Compound & Symmetry & Case & Method & Remark & Result \\
\hline
the reaction NH* + O* → OH* + N* on Mo(111) & - & - & r²SCAN+rVV10//rev-vdW-DF2 & not checked against measurements & reaction energy (each species adsorbed separately) 0.23 eV \\
bare Ru(0001) & - & F atom (bonded to W, and to Ru of the surface; F-W 2.14 Å, F-surface Ru 2.22 Å) of intact adsorbed WF6, coverage 0.99 per nm² & RPBE ΔSCF on r²SCAN+rVV10 geometries & not checked against measurements & core-level F 1s binding-energy shift (relative to F bonded to W in gaseous WF6, after adding the adsorbate-free surface's work function) -5.20 eV \\
gas-phase reaction TiCl3(OMe) → TiHCl3 + HCHO & - & - & ωB97M-V//PBE0-D3(BJ) & not checked against measurements; the saddle lies below the separated products & activation enthalpy at 298 K (one step) 256.0 kJ/mol; Gibbs energy of activation at 298 K and 1 bar (one step) 256 kJ/mol; Gibbs energy of activation at 500 K and 1 bar (one step) 254 kJ/mol; Gibbs energy of activation at 700 K and 1 bar (one step) 252 kJ/mol \\
amorphous In-Ga oxide (In:Ga = 1:1) & - & In atom (neighbours O at 2.00, 2.05 and 2.14 Å; H at 1.71 Å; nearest metal In at 3.19 Å; 1.71 Å from the defect) at interstitial H (charge -1; as H on metal; nearest metals In at 1.7 Å, In at 2.0 Å, Ga at 3.2 Å, Ga at 3.5 Å and In at 3.5 Å) & DFT (r2SCAN) & not checked against measurements; a learned potential made the glass; usually not the lowest form at this charge; includes a lasting rearrangement of the glass; without the cell's charged background, about 0.2 eV higher per unit of positive charge; with the core hole its sign may differ & initial-state In 1s binding-energy shift (relative to its element's mean in the defect-free film) 0.08 eV; initial-state In 1s binding-energy shift (relative to the same atom without the defect) 0.57 eV \\
(0001)-oriented α-Al2O3 with its surface hydroxylated to 15.3 bridging OH per nm² & - & surface O atom (bonded to H and 2 Al, and to Al of the adsorbate; donating 2 H bonds to O; 0.1 Å above the adsorbate-free surface's top heavy atom) beside the adsorbed product of the step O-AlMe2* + O3 → O-AlMe(CH2-OOOH)* (earlier: AlMe3 monomer binds at O-H and loses Me as CH4), coverage = 0.73/nm2 & r²SCAN on r²SCAN+rVV10 geometries & the product may have lower forms & Bader charge of O (ground state) -1.55 e; Bader charge of O (with the core hole, counting its charge) -0.95 e \\
amorphous In-Ga-Zn oxide (In:Ga:Zn = 2:1:1) & - & O atom (neighbours Ga at 1.94 Å (which has 5 O), Zn at 2.04 Å (4 O), Zn at 2.13 Å (4 O), In at 2.16 Å (4 O); 2.65 Å from the defect) at an O vacancy (charge 0; the missing O was bonded to 3 In and 1 Zn; nearest metals In at 1.8 Å, In at 2.0 Å, Zn at 2.1 Å, In at 2.6 Å and Ga at 3.3 Å) & r²SCAN ΔSCF & not checked against measurements; a learned potential made the glass & core-level O 1s binding-energy shift (relative to its element's mean in the defect-free film) 0.26 eV \\
NiAl & Pm-3m & step along [011] on the Al-ended (100) surface, unreconstructed, one layer high, from the vicinal (3 -1 1) surface with terraces 6.1 Å wide, third lowest-energy edge termination in PBEsol at midway chemical potentials, whose least coordinated atom is Al with 4 neighbours, with 1 more Al atom per period than the crystal and its terraces would have & DFT (PBEsol) & the same calculation in r2SCAN+rVV10 missed its lab check & step formation energy per period (chemical potentials midway between the pure elements' limits) 1336 meV; step formation energy per length (chemical potentials midway between the pure elements' limits) 330.1 meV/Å; step formation energy per period (Ni-rich, at pure Ni's chemical potential) 2016 meV; step formation energy per period (Al-rich, at pure Al's chemical potential) 657 meV \\
hydroxylated wurtzite ZnO(0001), with 5.6 bridging OH per nm² & - & surface O atom (bonded to H and Zn, and to Ga of the adsorbate; 0.5 Å above the adsorbate-free surface's top heavy atom) beside the adsorbed product of the step O-GaEt2* + H2O → O-GaEt(OH)* + C2H6 (earlier: GaEt3 binds at O-H and loses Et as C2H6), coverage 0.92 per nm² & r²SCAN ΔSCF on r²SCAN+rVV10 geometries & its lab check passed, but had no case like this; the slab has an unscreened polarization field; the slab's own field lowers the top's lines by roughly 0.2 eV against the substrate's; the product may have lower forms & core-level O 1s binding energy (from the vacuum level of the adsorbate-free surface, calibrated to one measured line) 534.85 eV; core-level O 1s binding-energy shift (relative to the substrate's own line) 1.57 eV; initial-state part of the O 1s shift (relative to the substrate's own line) 0.43 eV \\